Simulation summary

Task: estimate the r2SCAN result for RhTaO4 (I41md).
Answer: electronic dielectric permittivity εel (r2SCAN meta-GGA) 7.59

Q: What does r2SCAN give for KReO4 (potassium rhenium oxide) (I41/a, no. 88)?
A: The electronic dielectric permittivity εel (r2SCAN meta-GGA) is 2.72.

Q: What does r2SCAN give for Ag2TiBr6 (silver titanium bromide) (R-3, no. 148)?
A: The electronic dielectric permittivity εel (r2SCAN meta-GGA) is 6.11.

Task: estimate the r2SCAN result for K2Sr(O2)2 (Ibam, no. 72).
Answer: electronic dielectric permittivity εel (r2SCAN meta-GGA) 2.63

Task: estimate the r2SCAN result for MgIn2S4 (magnesium indium sulfide) (P-3m1, no. 164).
Answer: electronic dielectric permittivity εel (r2SCAN meta-GGA) 5.28

Q: What does r2SCAN give for SrHg(CO3)2 (P21/c)?
A: The electronic dielectric permittivity εel (r2SCAN meta-GGA) is 2.87.

Q: What does r2SCAN give for Sr2ZnO2Br2 (I4/mmm)?
A: The electronic dielectric permittivity εel (r2SCAN meta-GGA) is 3.77.

Q: What does r2SCAN give for Cu2GaAlSe4 (copper gallium aluminum selenide) (I-4, no. 82)?
A: The electronic dielectric permittivity εel (r2SCAN meta-GGA) is 8.07.
In experiments on CuAl0.5Ga0.5Se2 (alloy, I-42d), the electronic permittivity is 6.48 (single crystal, in the basal plane, from reflectivity at 3000-4000 cm-1, infrared reflectivity).

Task: estimate the r2SCAN result for AcHCl2 (P63/mmc, no. 194).
Answer: electronic dielectric permittivity εel (r2SCAN meta-GGA) 3.06

Task: estimate the r2SCAN result for KTl2BSe3 (P21/m, no. 11).
Answer: electronic dielectric permittivity εel (r2SCAN meta-GGA) 6.37

Task: estimate the r2SCAN result for PbSnO2 (lead tin oxide) (Imma, no. 74).
Answer: electronic dielectric permittivity εel (r2SCAN meta-GGA) 6.58

Q: What does r2SCAN give for LiAgI2 (P4/nmm)?
A: The electronic dielectric permittivity εel (r2SCAN meta-GGA) is 5.03.